First-principles data

Calculations on gaseous Si2Cl6 (N2 bath gas at 100 Pa, reactant at 10 Pa) with unimolecular rate theory on r²SCAN-D4//PBE0-D3(BJ) (remark: the same calculation in ωB97M-V missed its lab check on main-group rates) yield a log10 of the total one-step unimolecular decomposition rate in s⁻¹ (100 °C) of -13.5, a log10 of the total one-step unimolecular decomposition rate in s⁻¹ (200 °C) of -7.7, a log10 of the total one-step unimolecular decomposition rate in s⁻¹ (300 °C) of -4.0, a log10 of the total one-step unimolecular decomposition rate in s⁻¹ (400 °C) of -1.3 and a temperature at which the total one-step unimolecular decomposition rate reaches 0.01 s⁻¹ of 370 °C.

With ωB97M-V//ωB97X-D3(BJ), we obtain for gaseous AlFI2 (name: fluorodiiodoaluminium) a I 5p share of the orbital emptied by vertical ionization of 99 % and a root-mean-square radius of the orbital emptied by vertical ionization of 2.5 Å.